MgGeO$_3$ ilmenite(0001)
functional: r2SCAN
surface energy σ: 1.14 J/m2

AlAuTi$_2$(211) (P4/mmm)
functional: r2SCAN
surface energy σ: 1.92 J/m2

Ti$_3$Hf$_2$Si$_4$(113) (P4$_1$2$_1$2)
functional: r2SCAN
surface energy σ: 2.35 J/m2

Ti4VSi3 (P-31m), (0001) surface
functional: r2SCAN
surface energy σ: 2.13 J/m2

Sr3BiN (Pm-3m), (100) surface
functional: r2SCAN
remark: may be polar
surface energy σ: 0.80 J/m2

XeF$_7$I(001) (I4/m)
functional: r2SCAN+rVV10
surface energy σ: 0.15 J/m2

Ru$_2$ScLu(111) (Fm$\bar{3}$m)
functional: PBEsol
surface energy σ: 2.11 J/m2

Mn$_5$Mg$_4$Te$_3$O$_{18}$($\bar{1}$11) (P$\bar{1}$)
functional: r2SCAN+U
remark: may be polar
surface energy σ: 1.10 J/m2

Al3ReTh2 (P6_3/mmc), (11-22) surface
functional: r2SCAN+rVV10
surface energy σ: 1.78 J/m2

GaSm$_3$O$_6$(110) (Cmc2$_1$)
functional: r2SCAN
surface energy σ: 1.09 J/m2

Sn$_3$Sr$_{14}$As$_{12}$(10$\bar{1}$1) (R3)
functional: r2SCAN
remark: may be polar
surface energy σ: 0.67 J/m2

Fe4Co5Ge (C2/m), (401) surface
functional: r2SCAN
surface energy σ: 2.58 J/m2

SrAg2In2 (Pnma), (113) surface
functional: r2SCAN
surface energy σ: 0.72 J/m2

ZrRb$_2$O$_3$(021) (Pnma)
functional: r2SCAN+rVV10
surface energy σ: 0.69 J/m2

Zr5Al3 (I4/mcm), (111) surface
functional: r2SCAN
surface energy σ: 1.82 J/m2

Hf6In2N (P-3m1), (10-10) surface
functional: r2SCAN
surface energy σ: 1.58 J/m2